HSE06 (partly with r²SCAN force constants) + T-matrix and Boltzmann transport predicts that the point defect Mo_C in 3C-CSi (charge +2, Mo relaxed off the site, no free-carrier scattering, 1e20 defects/cm³) (remark: the same calculation in r2SCAN missed its lab check on dopants that give free carriers; the defect's scattering is probably a little low; may not be converged in the phonon mesh; from a small supercell, whose images affect the defect strongly) has a kL (T = 200 K) of 203 W/(m K), a kL (T = 400 K) of 133 W/(m K) and a kL (T = 600 K) of 102 W/(m K).